Simulation summary

Q: What does r2SCAN give for BaSrNi₂Ru₂Ge₄ in C222?
A: The electronic density of states near the Fermi level (within about 0.2 eV) is 0.318 states/eV per atom.